## chalcopyrite CuInSe2(110) surface [I-42d, tetragonal], d_slab = 8.2 Å
LDA results
remark: doubtful: it includes the strain energy of another functional's geometry
γ_surf: 0.56 J m-2

## rutile SnO2, neutral missing O atom, 24 atoms/cell
PBE results
average outward displacement of the defect's nearest neighbors: -0.045 Å
largest displacement magnitude among host-lattice atoms: 0.076 Å

## Hf2RuNi(110) surface [Fm-3m, cubic], d_slab = 9.1 Å
PBE results
γ_surf: 1.71 J m-2

## Mn2Fe2Co [Cm, monoclinic]
PBEsol results
remark: doubtful
net magnetization: 0.30 μ_B/atom

## ordered In0.5Al0.5P0.5As0.5 [Pm, monoclinic]
PBEsol results
volume: 24.1 Å³/atom

## AlB2-type YB2 [P6/mmm, hexagonal], neutral O interstitial, 24 atoms/cell
r2SCAN results
density of states within about 0.4 eV of the Fermi energy: 0.253 states/eV per atom

## Zr3Te2S [R32, rhombohedral]
SevenNet-l3i5 (machine-learned potential) results
ΔH_f: -1.02 eV atom⁻¹

## MgZn, (100) film, about 8 Å thick ({11-20} on the underlying hexagonal axes)
PBEsol results
calculated electronic band gap: 0.00 eV

## ordered Mg0.6Zn0.4O(001) surface [Immm, orthorhombic], d_slab = 7.5 Å
MACE-MPA-0 (machine-learned potential) results
γ_surf: 1.97 J m-2

## GeBiSb3Te7 [P3m1, trigonal], neutral missing Sb atom (site 2 of 3), 36-atom supercell, elemental reference states
LDA results
formation energy: 1.71 eV

## LaAlH6 [R-3m, rhombohedral]
PET-OMAD-S (machine-learned potential) results
ΔH_f: -0.20 eV atom⁻¹

## Pd, film with its surfaces parallel to the (111) planes, ≈9 Å thick, Pd → Co substitution at the outermost Pd sites
PBEsol results
nearest-neighbor distance averaged over all atoms: 2.536 Å
thickness between the outermost atoms: 6.283 Å
shortest interatomic distance between a substituted site and the remainder of the film: 2.536 Å

## RuSi [P-6m2, hexagonal]
PBEsol results
a-axis lattice constant: 2.897 Å
c: 3.597 Å
crystal density: 8.201 g cm⁻³
nearest-neighbor distance averaged over all atoms: 2.456 Å
avg. distance from Ru to its 6 NNs: 2.456 Å
measured: RuSi (cubic): density 8.246 g/cm³

## Te3MoO12 [P4/mmm]
MACE-MPA-0 (machine-learned potential) results
volume: 14.0 Å³/atom

## Co [Fm-3m], (111) surface, 10.2 Å film
PBE results
workfunction: 5.03 eV
measured: Co (fcc, Fm-3m): work function 5 eV

## ordered Sn0.5Si0.5O2(100) surface [Pmn2_1, orthorhombic], d_slab = 8.9 Å
PBE+D3(BJ) results
calculated minimum vertical band gap: 0.386 eV

## 3R-WS2, P-for-S substitution (site 1 of 2), sublattice concentration 1/24
LDA results
remark: doubtful: it includes the strain energy of another functional's geometry
substitutional energy: 2.01 eV

## MgLaGa [P31m, trigonal], Li-for-Mg substitution, sublattice concentration 1/9
PET-OMat-S (machine-learned potential) results
substitutional energy: 0.18 eV

## TiSiO4(010) surface [Pmc2_1, orthorhombic], d_slab = 15.3 Å
HSE06 results
IP: 7.58 eV

## ordered Hf0.5Ti0.5O2(010) surface [P2_12_12, orthorhombic], d_slab = 10.1 Å
PBEsol results
calculated minimum vertical band gap: 2.886 eV

## gray tin (Sn)
PBE results
remark: doubtful
density of states within about 0.2 eV of the Fermi energy: 0.091 states/eV per atom

## ordered Hf0.5Ti0.5Si2 [F222, orthorhombic]
PBE results
a-axis lattice constant: 4.935 Å
lattice constant b: 8.451 Å
c: 8.773 Å

## TiRuGe2O8 [Imm2]
r2SCAN results
net magnetization: 0.17 μ_B/atom

## GeSb2Te4 [R3m], sheet, 1 layer
rev-vdW-DF2 results
remark: doubtful
CBM depth below vacuum: 4.94 eV